Formula  Symmetry  Theory  Remark  Magnitude of the spin-spiral wave vector q [° per nm]  Spin-spiral period [angstrom]  Canting angle from collinear alignment of the spin spiral's closest spins that rotate relative to each other [°]
CrVO4-type VPO4  Cmcm  r²SCAN+U+rVV10  with a gain too small to trust  208  17  54